Computed values

We ran DFT (r2SCAN) on CoNiAgSb₄ (C2/m) (remark: doubtful: it includes the strain energy of another functional's geometry) and found that its energy of mixing from Co2AgSb4 and Ni2AgSb4 in the R-3m structure is 24.21 meV/atom.